First-principles data

| crystal | symmetry | theory | result |
|---|---|---|---|
| SrRuFeO6 | P312 | HSE | average volume per atom 13.0 Å³/atom |
| InAlW$_2$O$_8$ | C2/c, #15 | EV93 | electronic density of states near the Fermi level (within about 0.4 eV) 0.418 states/eV per atom |